Task: estimate the r²SCAN result for In2 Pd4 Sr3 in #12.
Answer: color coordinate L* 79, colour parameter a* 1, yellowness (b*) 10 and CIELAB chroma C* 10